First-principles data

r²SCAN+rVV10 gives the reaction [C3H7O]* + HfCl4 → Cl* + [C3H7O]HfCl3* at a full inhibitor layer of isopropanol (bound by iPrOH → C3H7O* + ½ H2; 3.8 per nm²), less one molecule per cell, on clean Ru(0001) surface (simulation cell cross-section 1.57 nm²) (remark: not checked against measurements; the separated products may be too high) an overall energy change of reaction from isolated reactants to isolated products of -0.40 eV.